parallel bilayer of MoSi2N4 in AbBcBbA AbBcBbA stacking, εxx = εyy = +2%, atomic planes listed from the bottom, A/B/C for anions and a/b/c for cations by r2SCAN+rVV10 (remark: not checked against measurements) → energy relative to AbBcBbA BcCaCcB stacking 71.31 meV per unit cell, interlayer gap Δz between the interfacial atomic planes 3.528 Å